Computed values

ThPu2C2 (R-3m, rhombohedral) by DFT (r2SCAN) => bare intraband plasma frequency ħω_p 1.28 eV, lowest bare plasma energy over all polarisations 0.27 eV, ħω of the lowest plasmon 14.29 eV, percentage of solar radiation absorbed by an opaque slab 50 %, visible light transmittance of a 10 nm film 33 %, width of the hyperbolic frequency range 0.00 eV
Mg2MnAsO6 (P1, triclinic) by hybrid DFT (HSE06) => maximum absolute local magnetic moment on Mn (atomic-sphere integration) 3.31 μ_B
Sc6SiAs2Te3 (C2/m, monoclinic) by DFT (r2SCAN) => average QTAIM charge of Sc 1.61 e, average QTAIM charge of Si -2.02 e, average QTAIM charge of As -1.84 e, average QTAIM charge of Te -1.32 e
C4H12Cl3CuN2 (C2/c) by r2SCAN+rVV10 => electron effective mass m* 0.87 mₑ
Au3Ge2Bi2 (C2/m, monoclinic) by r2SCAN+rVV10 => interband imaginary permittivity ε″ at 0.5 eV 99, interband imaginary permittivity ε″ at 0.75 eV 66, interband imaginary permittivity ε″ at 1 eV 49, interband imaginary permittivity ε″ at 1.25 eV 43, interband imaginary permittivity ε″ at 1.5 eV 40, interband imaginary permittivity ε″ at 2 eV 23
LiNbWO6 (P-421m) by hybrid DFT (HSE06) => calculated Eg 3.9 eV
Ti3Ni4Al (P4/mmm) by DFT (r2SCAN) (remark: metallic, and in good metals electrons carry most of the heat) => Pugh's ductility index (B/G) 3.94, speed of longitudinal sound waves 5.99 km/s, transverse sound velocity 2.61 km/s, average sound speed v_avg 2.95 km/s, ΘD 373 K, minimum lattice contribution to the thermal conductivity 1.1 W/(m K)
C14H18BrNO3S (P-1, triclinic) by r2SCAN+rVV10 => 2p orbital population per C atom (occupied states) 2.9, mean energy of the filled carbon 2p states measured from the valence band edge -4.44 eV, 1s orbital population per H atom (occupied states) 0.7, mean energy of the filled hydrogen 1s states measured from the valence band edge -4.87 eV, 2p orbital population per O atom (occupied states) 4.6, mean energy of the filled oxygen 2p states measured from the valence band edge -3.53 eV
NaLi2AcBi2 (P-3m1, trigonal) by r2SCAN+rVV10 shifted to the HSE06 gap => n∞ 3.46, high-frequency dielectric constant 12.0, index of refraction at 589 nm 4.28, long-wavelength refractive-index anisotropy 0.001, Δn at 589 nm 0.665, absorption threshold for vertical transitions at α = 1 μm⁻¹ 1.39 eV
ScFe22B6 (Fm-3m, cubic) by DFT (r2SCAN) => formation energy -0.1 eV per atom
CsFeS2 (Immm) by r2SCAN+rVV10 => calculated Eg 1.4 eV
La2Ni9Ge (Cmmm, orthorhombic) by DFT (r2SCAN) => 4s orbital population per Ge atom (occupied states) 1.4, occupied Ge 4s band center relative to the Fermi level -9.62 eV, 4p orbital population per Ge atom (occupied states) 3.2, occupied Ge 4p band center relative to the Fermi level -3.95 eV
Bi2Mo3O12 (C2/c) by DFT (r2SCAN) => bulk modulus K 48 GPa
YTi2Pd9 (P4/mmm, tetragonal) by DFT (r2SCAN) => EFG tensor eigenvalue Vzz for Y 0.62 ×10²¹ V/m², EFG asymmetry parameter η at the Y site 0.00, EFG tensor eigenvalue Vzz for Ti -0.43 ×10²¹ V/m², EFG asymmetry parameter η at the Ti site 0.00, absolute value of eQV_zz/h at the titanium nucleus 2.54 MHz, position of the highest-frequency peak in the titanium NQR spectrum 0.545 MHz
Pd7InSi2 (I4/mmm) by DFT (r2SCAN) => interband imaginary permittivity ε″ at 3 eV 10, interband imaginary permittivity ε″ at 5 eV 5.7
Eu(NO3)3 (P21/c, monoclinic) by r2SCAN+rVV10 => 5d orbital population per Eu atom (occupied states) 1.1, mean energy of the filled europium 5d states measured from the valence band edge -4.90 eV, 4f orbital population per Eu atom (occupied states) 6.2, mean energy of the filled europium 4f states measured from the valence band edge -0.99 eV, 2p orbital population per N atom (occupied states) 1.8, mean energy of the filled nitrogen 2p states measured from the valence band edge -7.90 eV